Computed values

formula	space group	theory	remark	result
TmAgTe2	P-3m1	HSEsol	4f levels left out	theoretical E_gap 1.1 eV
ZnAl2S4	Fd-3m	HSE06+D3	-	E_f -1.2 eV atom⁻¹